Calculated properties

| formula | symmetry | theory | formation energy [eV per atom] |
|---|---|---|---|
| ordered MgTe0.25Se0.5S0.25 | P-4m2, No. 115 | r2SCANh | -1.43 |
| La3Mg2TaO9 | P21/c | HSE06 | -3.29 |
| iron thioindate | P-3m1, No. 164 | r2SCAN+rVV10 | -0.64 |
| Pb12Ba4Li | Im-3m, No. 229 | r2SCAN | -0.46 |
| calcium bismuth tantalate | I4/mmm, No. 139 | r2SCAN+rVV10 | -2.62 |
| AgPtBa6 | P-31c, No. 163 | r2SCAN | -0.34 |
| Nb2LiO5 | P1, No. 1 | HSE06 | -2.61 |
| CdHo4S7 | Cm, No. 8 | r2SCAN | -2.10 |
| InPd6Nb | P4/mmm, No. 123 | r2SCAN | -0.50 |
| MnLiCs2O4 | Cmc2_1, No. 36 | r2SCAN+U | -1.89 |
| dichromium boride | I4/mcm, No. 140 | r2SCAN | -0.22 |
| GaTi5Sb3 | P6_3/mcm, No. 193 | r2SCAN | -0.62 |
| Sn2Ag6Sr | P4/mmm, No. 123 | r2SCAN | -0.17 |
| La3Ga5SnO14 | P321 | r2SCAN | -2.65 |
| strontium gallate | P2_1/m, No. 11 | r2SCAN | -2.40 |
| Ni4Sc4Ge7 | I4/mmm, No. 139 | r2SCAN | -0.65 |
| Bi3Ba6O2 | I4/mmm, No. 139 | r2SCAN+rVV10 | -1.77 |
| SnCdK2O4 | C2, No. 5 | r2SCAN | -1.61 |
| Zn3SeS2 | Cc, No. 9 | r2SCAN+rVV10 | -0.92 |
| Ga3Ni2La3 | Cmcm, No. 63 | r2SCAN | -0.57 |
| InGeTe3 | R-3, No. 148 | vdW-DF-cx | -0.16 |
| L10 GaMn | - | r2SCAN | -0.24 |
| Ag3SbTe4 | C2/m, No. 12 | r2SCAN+rVV10 | -0.07 |
| ZnCrF5 | C2/c | r2SCAN+U | -2.80 |
| CuIn5Se4S4 | C2 | HSE06 | -0.64 |
| RuNb8 | Fmmm, No. 69 | r2SCAN+rVV10 | -0.12 |
| WLaSrKO6 | P4_2/nnm, No. 134 | r2SCAN | -2.88 |
| Al3S4 | Fd-3m | r2SCAN | -1.05 |
| BeCd4S5 | I-4, No. 82 | r2SCAN | -0.87 |
| Zn2AuBO4 | I-42m | HSE06 | -1.36 |
| Y2Te2Se | Immm, No. 71 | HSE06+D3 | -1.81 |
| lithium hexaboride | Pm-3m, No. 221 | r2SCAN | -0.01 |